DFT results

At the HSE06 level, interstitial Au (Au_i) in ferroelectric LiTaO3 (space group R3c) (remark: the guest may have taken a host atom's site) shows a distance from the Au atom to its nearest neighbour, O (charge +5) of 1.97 Å, a distance from the Au atom to its nearest neighbour, O (charge +4) of 2.00 Å, a distance from the Au atom to its nearest neighbour, O (charge +3) of 1.96 Å, a distance from the Au atom to its nearest neighbour, O (charge +1) of 2.17 Å and a distance from the Au atom to its nearest neighbour, O (charge 0) of 2.18 Å. According to r2SCAN, Au on Zr's site in ZrSiO4 (space group I41/amd) has a distance from the Au atom to its nearest neighbour, O (charge -1) of 2.05 Å, a displacement of the Au atom from the lattice site (charge -1) of 0.09 Å, a distance from the Au atom to its nearest neighbour, O (charge -2) of 2.18 Å, a displacement of the Au atom from the lattice site (charge -2) of 0.00 Å, a distance from the Au atom to its nearest neighbour, O (charge -3) of 2.28 Å and a displacement of the Au atom from the lattice site (charge -3) of 0.01 Å. At the HSE06 level, Au substituting for Ti (Au_Ti) in tetragonal perovskite BaTiO3 (remark: the perfect host is probably unstable at 0 K) shows a distance from the Au atom to its nearest neighbour, O (charge +1) of 1.96 Å, a displacement of the Au atom from the lattice site (charge +1) of 0.20 Å, a distance from the Au atom to its nearest neighbour, O (charge -1) of 2.01 Å, a displacement of the Au atom from the lattice site (charge -1) of 0.13 Å, a distance from the Au atom to its nearest neighbour, O (charge -2) of 2.13 Å and a displacement of the Au atom from the lattice site (charge -2) of 0.11 Å.